Simulation summary

Task: estimate the ωB97X-D3(BJ) result for gaseous SiH2Me2⁺ (doublet, cation of: dimethylsilane).
Answer: Hirshfeld charge q(Si) 0.56 e, net Hirshfeld charge on each monatomic H ligand of the central Si -0.01 e, least positive Hirshfeld (stockholder) charge on one coordinated methyl group 0.09 e, most positive net charge on a single CH3 ligand from Hirshfeld population analysis 0.37 e, unpaired spin population on silicon from Hirshfeld analysis 0.23 and Hirshfeld spin population of each monatomic H ligand on the central Si 0.02

Q: What does ωB97X-D3(BJ) give for gaseous SiH2(tBu) (name: (tert-butyl)dihydridosilicon)?
A: The Hirshfeld charge q(Si) is 0.21 e, the net Hirshfeld charge on each monatomic H ligand of the central Si is -0.08 e, the net Hirshfeld charge on the tert-butyl fragment is -0.04 e, the unpaired spin population on silicon from Hirshfeld analysis is 0.80, the Hirshfeld spin population of each monatomic H ligand on the central Si is 0.05 and the Hirshfeld spin population on the tert-butyl ligand is 0.11.

Q: What does ωB97X-D3(BJ) give for gaseous SiMe2F⁻ (singlet, anion of: fluorodimethylsilicon)?
A: The Hirshfeld charge q(Si) is -0.14 e, the sum of Hirshfeld atomic charges within each CH3 ligand is -0.28 e and the Hirshfeld charge q(F) is -0.30 e.

Q: What does ωB97X-D3(BJ) give for gaseous SiOCl⁺ (singlet, cation of: chlorooxosilicon)?
A: The Hirshfeld charge q(Si) is 0.99 e, the Hirshfeld charge q(O) is -0.25 e and the Hirshfeld charge q(Cl) is 0.26 e.

Task: estimate the ωB97X-D3(BJ) result for gaseous SiF(NH2)3⁺ (doublet, cation of: triaminofluorosilane).
Answer: Hirshfeld charge q(Si) 0.63 e, Hirshfeld charge q(F) -0.15 e, minimum Hirshfeld fragment charge q(NH₂) of one amido ligand 0.04 e, max. Hirshfeld charge per NH2 ligand 0.24 e, unpaired spin population on silicon from Hirshfeld analysis 0.02 and unpaired spin population on fluorine from Hirshfeld analysis 0.00

Task: estimate the ωB97X-D3(BJ) result for gaseous SiMe2(NiPr2)⁺ (singlet, cation of: (diisopropylamido)dimethylsilicon).
Answer: Hirshfeld charge q(Si) 0.62 e, sum of Hirshfeld atomic charges within each CH3 ligand 0.06 e and Hirshfeld charge on the diisopropylamido ligand 0.25 e

Q: What does ωB97X-D3(BJ) give for gaseous SiCl2(NEt2)⁺ (singlet, cation of: dichloro(diethylamido)silicon)?
A: The Hirshfeld charge q(Si) is 0.59 e, the net charge on each Cl atom from Hirshfeld population analysis is 0.07 e and the total Hirshfeld charge of the N(C2H5)2 fragment is 0.26 e.

Task: estimate the ωB97X-D3(BJ) result for gaseous SiCl2⁻ (doublet, anion of: silicon dichloride).
Answer: Hirshfeld charge q(Si) -0.29 e, net charge on each Cl atom from Hirshfeld population analysis -0.35 e, unpaired spin population on silicon from Hirshfeld analysis 0.83 and Hirshfeld spin density on each chlorine atom 0.08

Q: What does ωB97X-D3(BJ) give for gaseous SiHF2Br⁺ (doublet, cation of: bromodifluorosilane)?
A: The Hirshfeld charge q(Si) is 0.69 e, the Hirshfeld charge q(H) is 0.02 e, the net charge on each F atom from Hirshfeld population analysis is -0.12 e, the Hirshfeld charge q(Br) is 0.53 e, the unpaired spin population on silicon from Hirshfeld analysis is 0.02 and the unpaired spin population on hydrogen from Hirshfeld analysis is 0.00.

Q: What does ωB97X-D3(BJ) give for gaseous SiF(OH)3 (name: fluorotrihydroxysilane)?
A: The Hirshfeld charge q(Si) is 0.59 e, the Hirshfeld charge q(F) is -0.20 e and the Hirshfeld group charge of each hydroxido ligand is -0.14 e.

Q: What does ωB97X-D3(BJ) give for gaseous SiH2ClBr⁻ (doublet, anion of: bromochlorosilane)?
A: The Hirshfeld charge q(Si) is 0.04 e, the net charge on each H atom from Hirshfeld population analysis is -0.11 e, the Hirshfeld charge q(Cl) is -0.38 e, the Hirshfeld charge q(Br) is -0.44 e, the unpaired spin population on silicon from Hirshfeld analysis is 0.61 and the Hirshfeld spin density on each hydrogen atom is 0.03.

Q: What does ωB97X-D3(BJ) give for gaseous SiO2⁺ (doublet, cation of: silicon dioxide)?
A: The Hirshfeld charge q(Si) is 1.17 e, the Hirshfeld q_min(O) is -0.21 e, the most positive oxygen Hirshfeld atomic charge is 0.04 e, the unpaired spin population on silicon from Hirshfeld analysis is 0.02, the minimum O atomic spin population (Hirshfeld) is 0.11 and the highest O Hirshfeld spin population is 0.87.

Q: What does ωB97X-D3(BJ) give for gaseous SiF3(NH2)⁺ (doublet, cation of: aminotrifluorosilane)?
A: The Hirshfeld charge q(Si) is 0.79 e, the net charge on each F atom from Hirshfeld population analysis is -0.12 e, the Hirshfeld charge of the amido ligand is 0.56 e, the unpaired spin population on silicon from Hirshfeld analysis is 0.05, the Hirshfeld spin density on each fluorine atom is 0.01 and the Hirshfeld-integrated spin density on the amide (NH2) ligand is 0.92.

Task: estimate the ωB97X-D3(BJ) result for gaseous SiMeI⁺ (doublet, cation of: iodo(methyl)silicon).
Answer: Hirshfeld charge q(Si) 0.58 e, methyl ligand charge (Hirshfeld) 0.15 e, Hirshfeld charge q(I) 0.28 e, unpaired spin population on silicon from Hirshfeld analysis 0.64, Hirshfeld spin population on the methyl ligand 0.16 and unpaired spin population on iodine from Hirshfeld analysis 0.20

Q: What does ωB97X-D3(BJ) give for gaseous SiOBr2⁺ (doublet, cation of: dibromooxosilicon)?
A: The Hirshfeld charge q(Si) is 0.62 e, the Hirshfeld charge q(O) is -0.06 e, the net charge on each Br atom from Hirshfeld population analysis is 0.22 e, the unpaired spin population on silicon from Hirshfeld analysis is 0.04, the unpaired spin population on oxygen from Hirshfeld analysis is 0.88 and the Hirshfeld spin density on each bromine atom is 0.04.

Task: estimate the ωB97X-D3(BJ) result for gaseous SiMe(CF3)⁺ (doublet, cation of: methyl(trifluoromethyl)silicon).
Answer: Hirshfeld charge q(Si) 0.74 e, methyl ligand charge (Hirshfeld) 0.17 e, CF3 Hirshfeld charge 0.09 e, unpaired spin population on silicon from Hirshfeld analysis 0.69, Hirshfeld spin population on the methyl ligand 0.13 and Hirshfeld ρ_spin(CF3) 0.18

Q: What does ωB97X-D3(BJ) give for gaseous SiMeF2⁻ (singlet, anion of: difluoro(methyl)silicon)?
A: The Hirshfeld charge q(Si) is -0.10 e, the methyl ligand charge (Hirshfeld) is -0.29 e and the net charge on each F atom from Hirshfeld population analysis is -0.30 e.

Task: estimate the ωB97X-D3(BJ) result for gaseous SiF3(NiPr2)⁺ (doublet, cation of: (diisopropylamino)trifluorosilane).
Answer: Hirshfeld charge q(Si) 0.69 e, net charge on each F atom from Hirshfeld population analysis -0.14 e, Hirshfeld charge on the diisopropylamido ligand 0.72 e, unpaired spin population on silicon from Hirshfeld analysis 0.04, Hirshfeld spin density on each fluorine atom 0.01 and Hirshfeld spin population on the diisopropylamido ligand 0.94

Task: estimate the ωB97X-D3(BJ) result for gaseous SiMe(OEt)2 (name: diethoxo(methyl)silicon).
Answer: Hirshfeld charge q(Si) 0.35 e, methyl ligand charge (Hirshfeld) -0.06 e, Hirshfeld charge on each ethoxo ligand -0.15 e, unpaired spin population on silicon from Hirshfeld analysis 0.70, Hirshfeld spin population on the methyl ligand 0.10 and Hirshfeld spin population on each ethoxo ligand 0.1

Task: estimate the ωB97X-D3(BJ) result for gaseous SiCl3(acac)⁻ (doublet, anion of: (acetylacetonato)trichlorosilane).
Answer: Hirshfeld charge q(Si) 0.39 e, Hirshfeld q_min(Cl) -0.32 e, most positive chlorine Hirshfeld atomic charge -0.23 e, Hirshfeld charge on the 2,4-pentanedionato ligand -0.61 e, unpaired spin population on silicon from Hirshfeld analysis 0.02 and Hirshfeld spin density on each chlorine atom 0.00

Q: What does ωB97X-D3(BJ) give for gaseous SiMe2(NH2)2⁺ (doublet, cation of: diaminodimethylsilane)?
A: The Hirshfeld charge q(Si) is 0.53 e, the sum of Hirshfeld atomic charges within each CH3 ligand is 0.03 e, the charge on each amido ligand (Hirshfeld) is 0.20 e, the unpaired spin population on silicon from Hirshfeld analysis is 0.02, the Hirshfeld fragment spin population per methyl ligand is 0 and the spin population on each amido ligand from Hirshfeld analysis is 0.49.

Q: What does ωB97X-D3(BJ) give for gaseous SiOBr⁻ (singlet, anion of: bromooxosilicon)?
A: The Hirshfeld charge q(Si) is 0.02 e, the Hirshfeld charge q(O) is -0.56 e and the Hirshfeld charge q(Br) is -0.46 e.

Task: estimate the ωB97X-D3(BJ) result for gaseous Si(iPr)F2 (name: difluoro(isopropyl)silicon).
Answer: Hirshfeld charge q(Si) 0.41 e, q_Hirshfeld(iPr) -0.01 e, net charge on each F atom from Hirshfeld population analysis -0.20 e, unpaired spin population on silicon from Hirshfeld analysis 0.73, Hirshfeld spin population on the isopropyl ligand 0.15 and Hirshfeld spin density on each fluorine atom 0.06

Q: What does ωB97X-D3(BJ) give for gaseous Si(NCO)⁻ (triplet, anion of: (isocyanato)silicon)?
A: The Hirshfeld charge q(Si) is -0.50 e, the Hirshfeld charge on the isocyanato ligand is -0.50 e, the unpaired spin population on silicon from Hirshfeld analysis is 1.74 and the Hirshfeld spin population on the isocyanato ligand is 0.26.

Q: What does ωB97X-D3(BJ) give for gaseous SiF2(SH)⁻ (singlet, anion of: difluoro(sulfanyl)silicon)?
A: The Hirshfeld charge q(Si) is -0.06 e, the net charge on each F atom from Hirshfeld population analysis is -0.30 e and the net charge on the sulfhydryl group from Hirshfeld population analysis is -0.35 e.

Q: What does ωB97X-D3(BJ) give for gaseous SiH2(PH3) (name: dihydrido(phosphine)silicon)?
A: The Hirshfeld charge q(Si) is -0.09 e, the net Hirshfeld charge on each monatomic H ligand of the central Si is -0.10 e and the net Hirshfeld charge of the phosphine fragment is 0.29 e.

Q: What does ωB97X-D3(BJ) give for gaseous SiH3(CF3)⁻ (doublet, anion of: (trifluoromethyl)silane) (remark: the ion is at best metastable)?
A: The Hirshfeld charge q(Si) is -0.12 e, the Hirshfeld q_min(H) is -0.18 e, the most positive hydrogen Hirshfeld atomic charge is -0.13 e, the CF3 Hirshfeld charge is -0.44 e, the unpaired spin population on silicon from Hirshfeld analysis is 0.63 and the minimum H atomic spin population (Hirshfeld) is 0.01.

Q: What does ωB97X-D3(BJ) give for gaseous SiEt(OMe)⁻ (doublet, anion of: ethyl(methoxo)silicon)?
A: The Hirshfeld charge q(Si) is -0.32 e, the q_Hirshfeld(Et) is -0.33 e, the methoxo ligand charge (Hirshfeld) is -0.35 e, the unpaired spin population on silicon from Hirshfeld analysis is 0.77, the Hirshfeld spin density on the ethyl group is 0.12 and the Hirshfeld spin population of the methoxide ligand is 0.10.

Task: estimate the ωB97X-D3(BJ) result for gaseous Si(OMe)3 (name: trimethoxosilicon).
Answer: Hirshfeld charge q(Si) 0.40 e, partial charge on each coordinated methoxy group in the Hirshfeld scheme -0.13 e, unpaired spin population on silicon from Hirshfeld analysis 0.70 and Hirshfeld spin population ρ_s of each OCH₃ ligand 0.1

Q: What does ωB97X-D3(BJ) give for gaseous SiH2ClI (name: chloroiodosilane)?
A: The Hirshfeld charge q(Si) is 0.29 e, the net charge on each H atom from Hirshfeld population analysis is -0.06 e, the Hirshfeld charge q(Cl) is -0.12 e and the Hirshfeld charge q(I) is -0.06 e.

Task: estimate the ωB97X-D3(BJ) result for gaseous SiH(vinyl)⁺ (doublet, cation of: hydrido(vinyl)silicon).
Answer: Hirshfeld charge q(Si) 0.74 e, Hirshfeld partial charge on the terminal hydrogen bound to the central silicon 0.02 e, vinyl group Hirshfeld charge 0.24 e, unpaired spin population on silicon from Hirshfeld analysis 0.79, Hirshfeld spin on the terminal H bound directly to the central Si 0.10 and Hirshfeld α − β electron population of the CH=CH₂ ligand 0.12

Task: estimate the ωB97X-D3(BJ) result for gaseous Si(OMe)3(OPh)⁺ (doublet, cation of: trimethoxy(phenoxy)silane).
Answer: Hirshfeld charge q(Si) 0.60 e, lowest Hirshfeld charge on a single methoxo ligand -0.07 e, max q_Hirshfeld(OMe ligand) -0.06 e, Hirshfeld charge on the phenoxo ligand 0.60 e, unpaired spin population on silicon from Hirshfeld analysis 0.01 and Hirshfeld spin population ρ_s of each OCH₃ ligand 0